DFT results

1. Li-Cu-Zn compound LiCu2Zn (P4/mmm): PBE energy of formation -0.11 eV per atom
2. trigonal Te, (0001)-plane biaxial strain: -0.8%: r2SCAN+D3(BJ) lattice constant a 4.429 Å, lattice constant c 5.969 Å, density 6.268 g/cm³, mean distance to the nearest neighbour 2.858 Å, shortest distance from Te to its first shell of neighbours 2.858 Å, longest distance from Te to its first shell of neighbours 2.858 Å [experiment: unstrained Te (hexagonal A8, P3121): a = 4.456, c = 5.927 Å (293 K); unstrained Te (hexagonal-rhombohedral, P3121): density = 6.25 g/cm³]
3. CSi3 (P-4m2): PBE density 2.674 g/cm³, mean distance to the nearest neighbour 2.072 Å, lattice constant a 3.447 Å, lattice constant c 5.032 Å, mean distance from the C site to its 4 nearest neighbours 2.002 Å
4. LiPtF6 (lithium platinum fluoride) (R-3), -1% [0001] uniaxial strain: PBE density of states within about 0.2 eV of the Fermi level 1.006 states/eV per atom, energy relative to the unstrained cell 0.164 meV/atom, uniaxial stress, positive in tension -0.372 GPa